{"formula": "H-covered Si(100)-(2×1) at 1 ML (one H per dimer atom)", "case": "reaction Si-H* + Hf(NEtMe)4 → Si-Hf(NEtMe)3* + HNEtMe (ligand exchange on a hydrogen-ended surface), A = 1.18 nm² per surface cell", "xc": "r2SCAN+rVV10", "remark": "not checked against measurements; a lower path may exist; crowded by its periodic images", "activation barrier (from the adsorbed state) [eV]": 0.60, "transition-state energy (relative to the separated reactants) [eV]": -0.21, "reverse barrier (from the adsorbed products) [eV]": 0.14}
{"formula": "Fe", "sg": "Im-3m", "case": "in tension along [111], other stresses relaxed", "xc": "DFT (PBEsol)", "strain energy (at 15% tensile strain) [meV/atom]": 139.9, "strain energy (at 17.5% tensile strain) [meV/atom]": 181.5, "strain energy (at 20% tensile strain) [meV/atom]": 226.4, "strain energy (at 22.5% tensile strain) [meV/atom]": 273.6}
{"formula": "dried amorphous SiO2 substrate with exposed, strained silicon sites and 1.4 × 10¹⁴ free OH groups per cm²", "case": "S atom (bonded to H and C, and to Si of the surface) of intact adsorbed HexSH, areal coverage of 0.69 per square nanometer", "xc": "r2SCAN ΔSCF on r2SCAN+rVV10 geometries", "remark": "its lab check passed, but had no case like this; one small patch, and a learned potential made the glass; the surface is metastable, as it has a lower form", "core-level S 2p3/2 binding energy (from the vacuum level of the adsorbate-free surface, calibrated to one measured line) [eV]": 170.76}
{"formula": "interstitial H near the interface of ZrO2/SiO2 on Si(001)", "case": "1.7 Å into the amorphous SiO2 from interface 1, the upper (001) face of Si against SiO2, bonded to 1 O at charge +1, bonded to 1 Si at charge -1, Fermi level at the VBM of Si, against H2 molecules", "xc": "hybrid DFT (HSE06)", "remark": "one site in one model; not converged with the cell's size; its depth differs with its charge; not checked against measurements", "formation energy (charge -1) [eV]": 1.83}
{"formula": "surface reaction BHOH_ads → BH_ads + OH_ads over Mo(110)", "xc": "harmonic transition-state theory on r2SCAN+rVV10//rev-vdW-DF2", "remark": "the same calculation in rev-vdW-DF2 missed its lab check on barriers", "log10 of the forward rate constant in s⁻¹ (200 °C)": 2.3, "log10 of the forward rate constant in s⁻¹ (300 °C)": 4.1, "log10 of the forward rate constant in s⁻¹ (400 °C)": 5.4, "log10 of the backward rate constant in s⁻¹ (300 °C, per site at unit coverages)": 2.2}
{"formula": "AlHI2 adsorbed on NiAl(110) exposing both Al and Ni atoms", "xc": "rev-vdW-DF2", "remark": "this method missed its lab check on binding energies", "harmonic free energy of adsorption at 10 Pa (200 °C) [eV]": -0.83, "harmonic free energy of adsorption at 10 Pa (300 °C) [eV]": -0.56, "harmonic free energy of adsorption at 10 Pa (400 °C) [eV]": -0.29}
{"formula": "gas-phase dissociative ionization e⁻ + EtNH2 → NHEt + H⁺ + 2 e⁻", "case": "parent molecule: ethylamine", "xc": "B2GP-PLYP-D3(BJ)//ωB97X-D3(BJ)", "remark": "this method's mean absolute error is over its lab check's limit", "thermochemical threshold energy at 0 K [eV]": 17.70}
{"formula": "uncovered (111) face of aluminum", "case": "O atom (bonded to H and C, and to Al of the surface) of intact adsorbed EtOH, areal coverage of 0.91 per square nanometer", "xc": "PBEsol ΔSCF on r2SCAN+rVV10 geometries", "remark": "its lab check passed, but had no case like this", "core-level O 1s binding energy (from the Fermi level, calibrated to one measured line) [eV]": 534.10}
{"formula": "bare C54 TiSi2(001) surface", "case": "reaction Mo(NtBu)2(NMe2)2 → Mo(NtBu)2(NMe2)* + NMe2* (Mo(NtBu)2(NMe2)2 = bis(tert-butylimido)bis(dimethylamido)molybdenum), 1.57 nm² periodic slab, gas held at 10 Pa", "xc": "transition-state theory on optB88-vdW//r2SCAN+rVV10", "remark": "r2SCAN+rVV10 missed its lab check on sticking probabilities; an upper limit; includes a rearrangement of the surface; no saddle was found; other bonds change too; the adsorbed molecule has a nearly broken bond; the slab has a lower form", "log10 of the net rate per site in s⁻¹, ignoring competing reactions (150 °C)": 4.2, "log10 of the net rate per site in s⁻¹, ignoring competing reactions (250 °C)": 4.1, "log10 of the net rate per site in s⁻¹, ignoring competing reactions (350 °C)": 4.1, "log10 of the net rate per site in s⁻¹, ignoring competing reactions (450 °C)": 4.0}
{"formula": "HexSH adsorbed on bare Ru(0001)", "case": "coverage 0.99 per nm², reacted: split into C6H13S (on Ru) and H (on Ru), 1 S-H bond opened", "xc": "vdW-DF2", "remark": "the same calculation in r2SCAN+rVV10 missed its lab check; other products may be lower", "reactive adsorption energy from the gas (negative if exothermic) [eV]": -2.30}
{"formula": "reaction CHClBrI⁺(g, rearranged) → CHClI⁺(g) + Br(g)", "xc": "ωB97M-V//ωB97X-D3(BJ)", "remark": "not checked against measurements", "dissociation energy at 0 K [eV]": 0.88}
{"formula": "As in place of one Ti atom 0.2 Å below the TiN(100) surface", "case": "As relaxes off the site", "xc": "BEEF-vdW on rescaled rev-vdW-DF2 geometries", "remark": "the same calculation in rev-vdW-DF2 missed its lab check on pure metals; run without spin, though it may be magnetic", "substitution energy (As taken from gaseous AsH3 minus 3/2 H2, Ti returned to solid Ti) [eV]": 3.27, "segregation energy (from the like site 4.2 Å deep, negative if this site is favored) [eV]": -2.65}
{"formula": "a-Si3N4 with 4.3 NH2/nm² and 4.3 NH/nm²", "case": "etch step (*N)2SiF2 + H2O(g) → (*N)SiF2(OH) + *NH (H2O breaking the Si-N back bond; once the site has reacted with 1 HF), attack on the 1.73 Å bond of the Si with pre-reaction bonds to F (1.59, 1.61 Å) and N (1.73, 1.75 Å), in a cell of 1.16 nm²", "xc": "r2SCAN+rVV10", "remark": "its edge-sharing tetrahedra may be unusually reactive; one patch of a glass that a learned potential made; one site of one small amorphous model; the surface is metastable, as it has a lower form", "length of the new Si-O bond in the product [Å]": 1.71, "length of the new N-H bond in the product [Å]": 1.04}
{"formula": "amorphous Al2O3 with a surface OH density of 7.2 nm⁻²", "case": "I atom (in I3Si; bonded to Si; one of 3 alike) of reacted SiI4 (split into I3Si (on O) and I (with no bond to the surface)), areal coverage of 0.90 per square nanometer", "xc": "r2SCAN ΔSCF on r2SCAN+rVV10 geometries", "remark": "its lab check passed, but had no case like this; one small patch, and a learned potential made the glass; the surface is metastable, as it has a lower form; other products may be lower", "core-level I 3d5/2 binding energy (from the vacuum level of the adsorbate-free surface, calibrated to one measured line) [eV]": 625.34}
{"formula": "intermediate of the gas-phase ligand exchange Cu(dmap)2 + BH3 → CuH(dmap) + BH2OCH(CH2N(CH3)2)(CH3)", "case": "doublet, with both the old and the new bonds; dmap: 1-dimethylamino-2-propoxide", "xc": "r2SCAN-D4//ωB97X-D3(BJ)", "remark": "not checked against measurements", "enthalpy at 298 K relative to the separated reactants [kJ/mol]": -147.8}
{"formula": "amorphous form of InGaZnO4", "case": "In atom (neighbours O at 1.98, 2.08, 2.10 and 2.10 Å; nearest metal Ga at 3.16 Å; 2.65 Å from the defect) at an O vacancy (charge +1; the missing O was bonded to 2 In and 2 Ga; nearest metals In at 2.0 Å, Ga at 2.1 Å, Ga at 2.3 Å, In at 2.6 Å and Zn at 2.9 Å)", "xc": "LAK on r2SCAN geometries", "remark": "not checked against measurements; a learned potential made the glass; it may ionize in a larger cell; the isotropic part lacks core polarization; this form is never the stable one in HSE06", "isotropic ¹¹⁵In hyperfine coupling [MHz]": 143, "principal ¹¹⁵In hyperfine value (smallest in size) [MHz]": 137, "principal ¹¹⁵In hyperfine value (middle in size) [MHz]": 139, "principal ¹¹⁵In hyperfine value (largest in size) [MHz]": 152}
{"formula": "Sn on B's site beside a vacancy of N in free-standing monolayer h-BN", "xc": "dielectric-dependent range-separated hybrid r2SCAN", "remark": "such values missed their lab check", "transition level above valence band (+1/0) [eV]": 1.64, "transition level relative to the vacuum level (+1/0) [eV]": -6.21, "transition level above valence band (0/-1) [eV]": 5.88, "transition level relative to the vacuum level (0/-1) [eV]": -1.97}
{"formula": "neutral F loss channel in DEA to gaseous AlF3(CO) leaving AlF2(CO)⁻ as a loosely bound complex", "xc": "CCSD(T)//ωB97X-D3(BJ)", "remark": "not checked against measurements", "thermochemical threshold energy at 0 K [eV]": 5.16}
{"formula": "solid phase of BiBr3", "case": "molecular solid, P21/c, 4 f.u. per primitive cell", "xc": "PBE0-D4//rev-vdW-DF2", "remark": "the same calculation in rev-vdW-DF2 missed its lab check on differences between like compounds; melting and decomposition are ignored; the crystal's bond lengths may be wrong, to judge by measurements; the molecule's bonding changes as it leaves the crystal", "log10 of the vapor pressure in Pa (25 °C)": -7.9, "log10 of the vapor pressure in Pa (200 °C)": 0.5, "log10 of the vapor pressure in Pa (250 °C)": 1.8, "log10 of the vapor pressure in Pa (300 °C)": 3.0, "sublimation temperature at a vapor pressure of 1 Torr [K]": 535}
{"formula": "the gas-phase reaction GeH3(NiPr2) → GeH3 + NiPr2", "xc": "PBE0-D3(BJ)", "Ge-N distance to the leaving ligand in the reactant [Å]": 1.830, "total Wiberg-Mayer bond order to the leaving ligand": 0.90, "relaxed force constant of the bond that breaks [N/m]": 332, "Bader charge on the leaving ligand in the reactant [e]": -0.52, "electronic dissociation energy to unrelaxed fragments [kJ/mol]": 306}
{"formula": "cubic aluminum antimonide (AlSb)", "sg": "F-43m, no. 216", "case": "Y on Al's site at the intrinsic stacking fault on (111), q = 0", "xc": "r2SCAN (VASP)", "relaxation volume (far from the fault) [Å³]": 23.0}
{"formula": "thermally activated ALD of Rh on rhodium (111) with a Rh(hexafluoroacetylacetonato)(CO)2 half-cycle followed by the H2O half-cycle", "case": "doses: 10 Pa for 2 s then 100 Pa for 10 s, with 5 s purges, hfac: hexafluoroacetylacetonate", "xc": "a mean-field microkinetic model on RPBE//rev-vdW-DF2 (worse than guessing on published processes)", "remark": "this model missed its lab check; the model has no sink for the precursor's carbon, so any that stays limits growth; self-limited growth", "net Rh growth per cycle (400 °C) [atoms/nm²]": 0.47}
{"formula": "amorphous Si46N32C26H28 (SiCN:H, [H] = 21 at.%)", "case": "reaction Si-N + H2O → Si-OH + H-N of one molecule with one Si-N bond, at one 1.79 Å bond picked for a low transition state and for a low product, with the attacked Si bonded to 1 H and 3 N, and the leaving N to 3 Si at angles of 89° and 120° to the bond", "xc": "PBE0-D3(BJ) on r2SCAN+rVV10 geometries", "remark": "barely checked against measurements; the glass is a bond-switching model; this glass's gap and easiest reactions may be those of defects; probably about 0.2 eV too low, to judge by coupled cluster on molecules; the highest of 2 saddles", "transition-state energy (relative to the free gas and the empty glass) [eV]": 0.27, "activation barrier (from the molecule's lowest state beside the bond) [eV]": 0.92}
{"formula": "gas-phase dissociation HfF(NMe2)⁺ → Hf(NMe2) + F⁺", "xc": "ωB97M-V//ωB97X-D3(BJ)", "remark": "not checked against measurements", "dissociation energy at 0 K [eV]": 17.65}